An O atom (bonded to 2 Ga and 1 Zn at 1.82 to 1.97 Å) (the lower in coupling of 2 such) in amorphous 1:3:2 indium-gallium-zinc oxide (defect-free, melt-quenched sample 5) was studied in r2SCAN with semicore states (remark: such values missed their lab check; a learned potential made the glass), where its C_Q (e²qQ/h) of ¹⁷O equals 4.14 MHz.

Within r2SCAN with HSE06 band edges + a polaron self-interaction correction, Al on Dy's site in Dy2O3 (Ia-3) (on the 8a site with 6 O neighbours at a mean 2.28 Å) is found to have a ZPL position for electron capture by a center of charge +1 of 4.41 eV, a structural relaxation energy after a defect of charge +1 captures an electron of 1.31 eV, an average phonon energy for electron capture in charge state +1 of 56 meV, a lower bound on the Huang–Rhys factor S for electron capture in charge state +1 of 23.5, a classical barrier for nonradiative electron capture in the +1 charge state of 1.82 eV and a free-to-bound emission linewidth at room temperature (electron capture in charge state +1) of 0.72 eV.

Within transition-state theory on RPBE with PBEsol's prefactor, a single Rh adatom at an Sn-substituted B-type step of Rh(111), with every second edge atom replaced by Sn (remark: the same calculation in r2SCAN+rVV10 missed its lab check on barriers; the adatom is metastable, as it's lower once it enters or rearranges the surface; the saddle is unconfirmed; the added element's arrangement is assumed) is found to have a step-down hop rate per path at 25 °C of 61 s⁻¹, a step-down hop rate per path at 100 °C of 7400 s⁻¹, a step-down hop rate per path at 250 °C of 1.8e+06 s⁻¹ and a step-down hop rate per path at 400 °C of 3.7e+07 s⁻¹.

Within r2SCAN, an O atom (bonded to 1 In and 3 Zn; 3.75 Å from the defect) at an O vacancy holding two H (charge +2; as one H on metal and a hydroxyl; the missing O was bonded to 1 In and 3 Zn; nearest metals Zn at 2.0 Å, Zn at 2.3 Å, Zn at 2.4 Å, In at 2.4 Å and Zn at 3.2 Å) in amorphous oxide of In and Zn in the atomic ratio 1:3 (remark: such values missed their lab check; a learned potential made the glass) is found to have a C_Q (e²qQ/h) of ¹⁷O of 2.06 MHz and a quadrupole asymmetry parameter η of 0.78.